Computed values

Al0.125Ga0.875As0.375Sb0.625–Sn0.125Ge0.875 heterointerface on a (110) ZnS0.375Te0.625 substrate by HSE06 with spin–orbit coupling (remark: this method failed a lab check: barrier for electrons) → band offset CBM(Ge0.875Sn0.125) − CBM(Al0.125Ga0.875As0.375Sb0.625) -0.602 eV
Pt5InTe2 in I4/mmm, partner: SrTiO3(001) by r²SCAN+rVV10 → adhesion energy per unit area on SrTiO3(001) at the r²SCAN+rVV10 level 0.48 J/m2
rhombohedral Ba3W2O9(11-23) with an ε-GaSe(0001) overlayer by r²SCAN+rVV10 → separation work 0.234 J/m2, minimum atom–atom distance between film and substrate 2.93 Å, interface dipole Δ -0.0457 eV
I41/amd MoB(001) on I4/mmm PbF4(001) by r²SCAN+rVV10 (remark: this method failed a lab check: work of separation) → separation work 1.82 J/m2
AlN–Al0.875In0.125N heterointerface on a (10−10) Al0.875In0.125N substrate by HSE06 with spin–orbit coupling → band offset CBM(In0.125Al0.875N) − CBM(AlN) -0.710 eV, computed band gap of AlN 5.45 eV, computed band gap of Al0.875In0.125N 4.41 eV
P63/mmc BN(0001) on F-43m AlSb(111)A, fit 3 by r²SCAN+rVV10 → separation work 0.335 J/m2, minimum atom–atom distance between film and substrate 3.46 Å, interface dipole Δ -0.477 eV
F-43m GaP(110) on F-43m ZnSe(110) by r²SCAN+rVV10 with HSE06 band edges → band offset VBM(GaP) − VBM(ZnSe) 0.397 eV, band offset CBM(GaP) − CBM(ZnSe) 0.268 eV
hexagonal AlN(10-10) with an orthorhombic TiGe2(111) overlayer by r²SCAN+rVV10 → minimum atom–atom distance between film and substrate 1.96 Å, interface dipole Δ 0.923 eV
ZnS(001)–Y3Ge5 interface by r²SCAN with HSE06 band edges (remark: this method failed a lab check: a barrier's change between two contacts on one III–V crystal; this method failed a lab check: a barrier's change between two nitrides or other such compounds on Si or Ge) → n-type Schottky barrier 0.643 eV, p-type Schottky barrier 2.72 eV
cubic LiBr(100) with a tetragonal MnIr(112) overlayer, coincidence cell 3 by r²SCAN+rVV10 → minimum atom–atom distance between film and substrate 2.60 Å, interface dipole Δ 0.665 eV
trigonal MgHf2N2 in P-3m1, #164 by vdW-DF-cx (remark: the crystal is unstable) → −ΔE for reaction with Mg(s) 0.18 eV per Mg atom
C-type Lu2O3(100) with a cubic MgS(100) overlayer by r²SCAN+rVV10 → separation work 0.988 J/m2, minimum atom–atom distance between film and substrate 1.86 Å, interface dipole Δ -0.755 eV
Fm-3m NiSi2(111) on Fm-3m Li2O(111) by r²SCAN+rVV10 with HSE06 band edges (remark: this method failed a lab check: a barrier's change between two metals on one substrate) → n-type Schottky barrier 2.71 eV, p-type Schottky barrier 3.96 eV
rhombohedral CdCl2(0001) on a monoclinic MnPS3(001) substrate by r²SCAN+rVV10 with HSE06 band edges → band offset VBM(CdCl2) − VBM(MnPS3) -2.09 eV, band offset CBM(CdCl2) − CBM(MnPS3) -0.215 eV
trigonal CaMg2As2(0001) with a cubic SrO(100) overlayer by r²SCAN+rVV10 → separation work 1.09 J/m2, minimum atom–atom distance between film and substrate 2.06 Å, interface dipole Δ -2.14 eV
orthorhombic Mn2FeB2 in Cmmm, #65 by r2SCAN meta-GGA → minimal coincident interface area (MCIA) with MgO(001) at 2% tolerance 71 Å², misfit strain for the best simple lattice match to MgO(001) 3.5 %
Rb3LiGe9 in P4 by HSE06 hybrid DFT → computed smallest valence-to-conduction band separation at the same k-point 1.60 eV
cubic KCl(100) on a half-Heusler YNiSb(110) substrate, coincidence cell 3 by r²SCAN+rVV10 with HSE06 band edges → band offset VBM(KCl) − VBM(YNiSb) -4.71 eV, band offset CBM(KCl) − CBM(YNiSb) 1.48 eV
tetragonal ordered ZnTe0.25S0.75 in I-42m, #121 by r2SCAN meta-GGA → ε∞ (r2SCAN) 6.09
hexagonal ZrReSi in P-62m, #189 by r2SCAN meta-GGA → atomic volume 16.0 Å^3/atom
hexagonal Ba2CdSiF2 in P63/mmc, #194 by HSE06 hybrid DFT → computed Eg 0.89 eV
hexagonal BN(0001) with a tetragonal Ti5Te4(110) overlayer, coincidence cell 2 by r²SCAN+rVV10 → minimum atom–atom distance between film and substrate 3.46 Å, interface dipole Δ 0.292 eV
hexagonal AlN(10-10) with a cubic LiCl(100) overlayer by r²SCAN+rVV10 → separation work 1.01 J/m2, minimum atom–atom distance between film and substrate 1.93 Å, interface dipole Δ -0.816 eV
trigonal SrMg2Sb2(10-11) with an α-Al(100) overlayer by r²SCAN+rVV10 → minimum atom–atom distance between film and substrate 2.88 Å, interface dipole Δ 0.840 eV
orthorhombic LaOS(201) with a cubic SrSe(100) overlayer by r²SCAN+rVV10 → separation work 0.636 J/m2, minimum atom–atom distance between film and substrate 2.42 Å, interface dipole Δ 0.110 eV
orthorhombic TiTa3 in Immm, #71, partner: MgO(001), face: (1 1 0) by r2SCAN meta-GGA → r2SCAN-calculated adhesion work W_adh at the interface with MgO(001) 1.48 J/m2, wetting ratio on MgO(001) (r2SCAN) 0.28
rhombohedral Y6WO12(10-11) with a cubic ZnS(110) overlayer, coincidence cell 2 by r²SCAN+rVV10 → separation work 1.10 J/m2, minimum atom–atom distance between film and substrate 1.89 Å, interface dipole Δ 2.42 eV
cubic Cs2TeCl6(111) with a cubic Fe(111) overlayer by r²SCAN+rVV10 → minimum atom–atom distance between film and substrate 2.28 Å, interface dipole Δ -0.360 eV
monolayer PtTe2 on NiTe2 by r²SCAN+rVV10 with HSE06 band edges (remark: this method failed a lab check: a barrier's change between two contacts, against spectra) → n-type Schottky barrier 0.623 eV, p-type Schottky barrier 0.0281 eV
InAs–Al0.9375In0.0625As heterointerface on a (110) InP substrate by HSE06 with spin–orbit coupling → band offset CBM(In0.0625Al0.9375As) − CBM(InAs) 0.883 eV, band offset VBM(InAs) − VBM(In0.0625Al0.9375As) 0.539 eV, computed band gap of InAs 0.375 eV, computed band gap of Al0.9375In0.0625As 1.80 eV
B1 KI(100) on an orthorhombic ScAlN2(010) [wurtzite (10-10)] substrate by r²SCAN+rVV10 with HSE06 band edges → band offset VBM(KI) − VBM(ScAlN2) -1.78 eV, band offset CBM(KI) − CBM(ScAlN2) -1.28 eV
P-3m1 MgCl2(0001) on R-3m Al4C3(0001) by r²SCAN+rVV10 with HSE06 band edges → band offset VBM(MgCl2) − VBM(Al4C3) -4.53 eV, band offset CBM(MgCl2) − CBM(Al4C3) 0.328 eV